DFT results

tetragonal AlNb5Sn2 (#140), (310) face / r²SCAN / γ_surf 2.13 J m⁻²
orthorhombic Cu4Ge4Sr3 (#71), (017) face / r²SCAN / vacuum work function 3.44 eV
hexagonal BiCuSr (#194) / r2SCAN+rVV10 / magnetic moment per atom 0.00 Bohr magnetons per atom
tetragonal BC2Sc2 (#139) / r²SCAN / density 3.49 g/cm3 / signed distance to the hull of all other phases (positive above) -20 meV per atom / DOS(EF) 0.34 per eV per atom
MgZn4Se5 (P3m1) / HSE / theoretical smallest direct gap 2.51 eV / bandgap calculated with spin–orbit coupling (SOC) 2.37 eV
Dy2O2Te (I4/mmm) / HSE (remark: 4f levels left out) / theoretical smallest direct gap 2.96 eV / bandgap calculated with spin–orbit coupling (SOC) 1.64 eV
LaScZn4 (P6/mmm) / r²SCAN / theoretical band gap Eg 0.00 eV
K3Tl3Bi2 (Cmcm), (011) surface / r²SCAN / γ_surf 0.17 J m⁻²
tetragonal Mg30MnNbO32 (#123) / r2SCAN+U / bulk modulus K 167 GPa
Ti2CN (R-3m) / r2SCAN+DMFT at 600 K with no U on the anions, paramagnetic, from the conductivity under 0.5 eV / effective plasma frequency ωp from the DMFT optical spectral weight below 0.5 eV 5.87 eV
trigonal Mg2P2Sr (#164) / r²SCAN / density 2.83 g/cm3 / signed distance to the hull of all other phases (positive above) -126 meV per atom
Cu6As4S9 (P1) / r2SCAN+rVV10 / density 4.53 g/cm3 / signed distance to the hull of all other phases (positive above) 30 meV per atom / atomisation energy per atom 3.68 eV per atom [expt.: density = 4.46 g/cm³ (sinnerite, synthetic, calculated from cell, X-ray cell)]
orthorhombic BiSbSr (#63) / r2SCAN+rVV10 / density 7.19 g/cm3 / signed distance to the hull of all other phases (positive above) 8 meV per atom / atomisation energy per atom 3.20 eV per atom / DOS(EF) 0.24 per eV per atom
Y3In5 (Cmcm) / linear response in PBEsol / electron-phonon coupling constant λ 0.37
monoclinic Te7Y4 (#12) / r2SCAN+rVV10 / density 5.60 g/cm3 / signed distance to the hull of all other phases (positive above) 50 meV per atom / atomisation energy per atom 4.66 eV per atom
tetragonal MgZn2 (#141) / r²SCAN / density 5.28 g/cm3 / signed distance to the hull of all other phases (positive above) 133 meV per atom / atomisation energy per atom 1.58 eV per atom / DOS(EF) 0.28 per eV per atom [expt.: MgZn2 (η', distorted Ni2In (B8_2) type, P21/m): density = 4.34 g/cm³ (density from lattice constants, precipitate in Al-Zn-Mg alloy, electron diffraction)]
rhombohedral LaNb3O12Sr3 (#146) / r²SCAN / optical dielectric constant calculated with r2SCAN 4.54
InTi3N2 (P63/mmc) / r2SCAN+DMFT at 600 K with no U on the anions, paramagnetic, from the conductivity under 0.5 eV / effective plasma frequency ωp from the DMFT optical spectral weight below 0.5 eV 3.75 eV
ZrWO4 (I41/amd) / HSE06, on the structure from r2SCAN+U, of the electrons alone, at long wavelengths / refractive index anisotropy (Δn) 0.017 / index of refraction (n) 2.328
tetragonal NiSb2Sm (#129) / r²SCAN / volume per atom 23.0 A^3/atom
chalcopyrite BeSb2Si / r2SCAN+rVV10 / r2SCAN-BTE phonon thermal conductivity at room temperature, maximised over all directions 82.06 W m-1 K-1
rhombohedral Cr5O14Sr5 (#166), (01-12) face / r²SCAN / γ_surf 0.96 J m⁻²
T2-Al2C2Mg, (10-11) face / r2SCAN+rVV10 / γ_surf 1.78 J m⁻²
orthorhombic Cu2GeS2Se (#44) / r2SCAN+rVV10 / magnetic moment per atom 0.00 Bohr magnetons per atom